LDA gives La2RuInO6 (space group Fm-3m) (remark: doubtful) a DOS spin polarization near EF of -29.83 %. LDA predicts that Sr3ZnNb2O9 (space group P-3m1) has a theoretical Eg (direct) of 2.947 eV.